Formula; Symmetry; System; Theory; Remark; Result
amorphous SiO2 with 4.1 OH/nm²; -; "bis(cyclopentadienyl)dihydridomolybdenum adsorbed on a full inhibitor layer of bis(dimethylamino)dimethylsilane (bound by SiMe2(NMe2)2 + H* → SiC4H12N* + C2H7N; 2.1 per nm²), 1.45 nm² of surface per supercell"; HSE06-D3(BJ)//r²SCAN+rVV10; "not checked against measurements; one patch of a glass that a learned potential made; the slab has a lower form"; molecular E_ads, negative for exothermic adsorption -0.88 eV
Zr5Pb3; P63/mcm; at the r2SCAN equilibrium geometry; GGA-PBEsol; -; "ρ₀λ product along a (constant mean free path approximation) 38.1 ×10⁻¹⁶ Ω m²; resistivity–mean free path product for transport along c, constant-λ approximation 19.3 ×10⁻¹⁶ Ω m²; ρλ product (constant mean free path, from the direction-averaged conductivity) 28.8 ×10⁻¹⁶ Ω m²"
perovskite modification of SrZrO3; -; monodomain P21/m phase under -1% (001) epitaxial strain, pseudocubic axes chosen so that a ≤ b, 0 K, lattice vectors fixed; r²SCAN+rVV10 with PBEsol's Born charges and ε∞; not checked against measurements; "lowest principal value of the static dielectric constant κ 28.3; intermediate principal value of the static permittivity tensor 31.9; static dielectric constant κ along the highest-permittivity principal axis 37.2"
In2O3 (amorphous); -; "O atom (bonded to 4 In; 3.69 Å from the defect) at interstitial H (charge +1; as a hydroxyl; nearest metals In at 2.6 Å, In at 2.6 Å, In at 2.6 Å, In at 3.1 Å and In at 3.5 Å)"; r²SCAN; "such values missed their lab check; a learned potential made the glass"; "oxygen-17 quadrupolar coupling C_Q -2.80 MHz; electric field gradient asymmetry parameter 0.33"
amorphous In-Zn-O with In:Zn = 1:3; -; "Zn atom (neighbours O at 1.97, 1.99 and 2.03 Å; H at 1.59 Å; nearest metal Zn at 2.75 Å; 1.59 Å from the defect) at an O vacancy holding one H (charge -1; as H on metal; the missing O was bonded to 1 In and 3 Zn; nearest metals Zn at 1.5 Å, Zn at 1.7 Å, Zn at 1.8 Å, Zn at 2.6 Å and Zn at 2.9 Å)"; r²SCAN; "such values missed their lab check; a learned potential made the glass; metals trap two of the electrons, and in HSE06 such forms are almost never as stable as charge +1"; "nuclear quadrupole coupling constant C_Q of ⁶⁷Zn -22.9 MHz; electric field gradient asymmetry parameter 0.17"
WO3(001) (monoclinic, clean surface); -; ordered monolayer of the phosphonic acid C11H25O3P (R-PO(OH)2 → RPO3H* + H*, R = undecyl, H* on a surface anion); BEEF-vdW on rev-vdW-DF2 geometries; "this kind of calculation missed its lab check; at one density or more, protons moved, so the layer isn't quite the equation's product"; more stable of the coverages 1.84 and 3.69 by energy per molecule 1.84 molecules/nm²
anatase polymorph of TiO2 with 1 Al and 1 V incorporated substitutionally at Ti sites for every 8 formula units; -; lowest in energy of the arrangements tried, relaxed to σ_ij = 0, P2 space group, ideal anatase frame with a ≤ b, one domain, fixed-strain response at 0 K; r²SCAN+rVV10 with PBEsol's Born charges and ε∞; "this method missed its lab check; functionals disagree on whether it's polar; seems to include a switch that may be irreversible; the cell is polar, so this may be a frozen ferroelectric's response"; "effective k value along b over ±1 MV/cm 98.8; induced polarisation along the b axis at 1 MV/cm, in the stiffer sense 4.78 μC cm⁻²; energy storage density at 1 MV/cm along b, in the stiffer direction 2.27 J/cm³; induced polarization ΔP at E = 1 MV/cm in the more polarizable sense of b 12.53 μC cm⁻²; stored energy density ∫E dP from 0 to 1 MV/cm along b, on the softer side of the P–E curve 4.14 J/cm³"
InGaZnO4 (amorphous); -; "H atom (neighbours Zn at 1.72 Å (which has 4 O), In at 2.13 Å (6 O); nearest O at 2.17 and 2.52 Å) with the most spin in its sphere at interstitial H (charge 0; as H on metal; nearest metals Zn at 1.7 Å, In at 2.1 Å, In at 2.7 Å, In at 3.1 Å and Ga at 3.3 Å)"; HSE06 on r²SCAN geometries; "a learned potential made the glass; the structure isn't a minimum in HSE06; this form is never the stable one in HSE06"; "one-third of the trace of the ¹H hyperfine tensor 855 MHz; smallest-magnitude principal value of the ¹H hyperfine tensor 854 MHz; ¹H hyperfine coupling tensor principal component (intermediate in magnitude) 854 MHz; A_max(¹H) (hyperfine principal value of largest magnitude) 857 MHz"
an O vacancy near the interface of amorphous Al2O3 on amorphous In3GaZn2O8; -; 0.4 Å into the amorphous In3GaZn2O8 from interface 1, total charge +2, reaction: H in the O vacancy + H on a nearby anion → the vacancy + H2; r²SCAN; "one path at one site in one model; not checked against measurements"; "energy barrier from the initial state to the transition state 1.03 eV; E_a,rev 0.58 eV; energy of the final state relative to the initial state 0.45 eV"
B at the Σ7 (321)[-111] symmetric tilt grain boundary in bcc Mo; -; interstitial, 1.08 solute atoms per nm²; r²SCAN; -; "minimum B–Mo separation 2.17 Å; Bader charge of the B solute -1.06 e; change in grain boundary normal expansion with respect to the clean boundary 0.06 Å"
Ta; Im-3m; Si randomly substituted for Ta, c = 6.0/100 per lattice site; GGA-PBEsol; -; "mass density 16.5 g cm⁻³; (V − V_perfect)/V_perfect at equal number of lattice sites (uncertainty ≥ 0.5 pp) -1.5 %"
beta-Si3N4; P63/m; pair made of a hydrogen interstitial and substitutional phosphorus on the silicon site, overall spin moment 1 μB when the defect charge is +1, 0 μB when it is 0; r²SCAN; "it has rearranged away from the named sites; one charge is never the lowest (negative U); from an extrapolated curve; such values missed their lab check"; "Franck–Condon relaxation energy in charge state +1 after a vertical transition from charge state 0 1.02 eV; Huang-Rhys parameter for charge state +1, from the relaxed geometry of charge state 0 17"
polar orthorhombic (Pca21) HfO2 with Be on 3.12% of the cation sites and compensating vacancies on 1.56% of the O sites; -; stress-free, one quasi-random Hf31BeO63 cell; LDA; not checked against measurements; "arithmetic mean of the Voigt and Reuss bulk moduli 221 GPa; modulus of rigidity (Hill average) 110 GPa"
3C-GaP; -; substitutional silicon on the phosphorus site; DD-RSH-CAM; this method missed its lab check on levels; "ZPL energy for electron capture by the 0 charge state 1.88 eV; Franck–Condon relaxation energy on electron trapping by the 0 charge state 0.20 eV; avg. phonon energy (e⁻ capture at q = 0) 37 meV; lower-bound estimate of the Huang–Rhys parameter S for electron trapping in charge state 0 5.4; classical barrier height E_b for radiationless electron capture at defect charge 0 3.56 eV; vertical emission energy for radiative electron capture by the 0 state 1.68 eV"
gaseous SiN; -; name: silicon mononitride; PBE0-D3(BJ)//ωB97X-D3(BJ); -; ionization energy (adiabatic) 9.93 eV
unsaturated bond on a Ge atom bonded to three other Ge atoms, close to the interface of GeO2 on Ge(001); -; 0.9 Å into the Ge from interface 1, total charge +1, reaction: Ge-H + H on an anion → bare Ge + H2; r²SCAN; "one path at one site in one model; a lower spin state wasn't relaxed; not checked against measurements"; energy barrier from the initial state to the transition state 1.24 eV